Calculated properties

## an O vacancy near the interface of HfO2 on Si(001), 6.5 Å into the amorphous HfO2 from interface 1, the upper (001) face of Si against HfO2, total charge 0, reaction: the O vacancy + H2 → 2 H on its cations
r2SCAN+rVV10 results
remark: one path at one site in one model; the start was held apart, and is no minimum; the H2 is bound to the site; not checked against measurements
energy of the initial state relative to the neutral site alone and H2 in the gas: 0.54 eV